formula  symmetry  case  functional  remark  result
diamond cubic Si  Fd-3m  Tl on Si's site, charge -1, no free-carrier scattering, 1e20 defects/cm³  r²SCAN + T-matrix and Boltzmann transport  this method missed its lab check on dopants that give free carriers  relative lowering of the 300 K lattice thermal conductivity 65 %; extra thermal resistivity at T = 300 K 11 m K/kW
hcp Ru(0001) / 6 atomic planes of O-terminated rutile RuO2(100) / hcp Ru(0001) junction  -  stacking listed from the bottom, 12:5:12 coincidence supercell, up to 3% strain, close-packed rows aligned  r2SCAN  this method missed its lab check; an idealized interface; a layer is distorted or partly rebuilt  work of adhesion between the RuO2 and the upper Ru 2.44 J/m2
BN  F-43m  P migration by the vacancy mechanism, path: the lowest for long-range travel, on N's site, paired with a vacancy of N, charge +1  r2SCAN  a rival form or path lies close; not checked against measurements  diffusion barrier at -1.5% volume change under isotropic (hydrostatic) strain 7.363 eV; diffusion barrier at +1.5% volume change under isotropic (hydrostatic) strain 7.089 eV; diffusion barrier with -2% equibiaxial strain applied in the (001) plane (most favourable orientation) 6.853 eV; diffusion barrier with +2% equibiaxial strain applied in the (001) plane (most favourable orientation) 6.493 eV; diffusion barrier for the most favourable orientation under uniaxial [110] loading, strain -1% 7.199 eV; diffusion barrier for the most favourable orientation under uniaxial [110] loading, strain +1% 7.038 eV
gas-phase dissociative electron attachment e⁻ + c-C5F8 → C5F7 (SMILES F[C]1C(F)=C(F)C(F)(F)C1(F)F) + F⁻  -  parent molecule: octafluorocyclopentene  B2GP-PLYP-D3(BJ)//ωB97X-D3(BJ)  not checked against measurements  thermochemical threshold E_th(0 K) 1.13 eV
hydroxylated w-ZnO(0001) with a bridging OH coverage of 5.6 nm⁻²  -  surface O atom (bonded to H and 2 Zn; accepting an H bond from O; 0.3 Å above the adsorbate-free surface's top heavy atom) beside reacted acetylacetone (enol) (split into C5H7O2 (on Zn) and H (on O)), adsorption density 0.92 nm⁻²  r²SCAN+rVV10  the slab has an unscreened polarization field; other products may be lower  O-H bond distance 0.96 angstrom; shortest O–Zn bond length 2.04 angstrom; max. O-Zn bond distance 2.21 angstrom; d(H···A) of the H-bond accepted from O 1.67 angstrom
clean Mo(110) surface  -  bis(ethylcyclopentadienyl)ruthenium adsorbed on a full inhibitor layer of (dimethylamino)trimethylsilane (bound by SiMe3(NMe2) → SiC5H14N* + ½ H2; 2.0 per nm²), less one molecule per cell,, lateral cell area 1.54 nm², under 10 Pa of gas  transition-state theory on rev-vdW-DF2//r²SCAN+rVV10  not checked against measurements; with estimated vibrations  log10 of the equilibrium fractional coverage by the intact molecule at 250 °C, ignoring reactions 0.0
N2O adsorbed on Ru(0001) precovered with 1.3 dmpd per nm²  -  1.59 nm² cell, dmpd: 2,4-dimethylpentadienyl  rev-vdW-DF2  -  adsorbate net charge from Bader charge analysis -1.25 e; change in work function due to adsorption 0.24 eV; highest harmonic wavenumber of the adsorbate 848 cm^-1
AlN in the wurtzite structure  -  stress-free, uniform polarization reversal through the layered hexagonal structure  HSE06 on r²SCAN+rVV10 geometries  not checked against measurements  ΔE_sw (switching barrier) 223.6 meV per formula unit